Computed values

Calculations on trigonal GeSb₄Se₇ (space group P-3m1) with vdW-DF-cx yield a magnetic moment per atom of 0.00 μB/atom.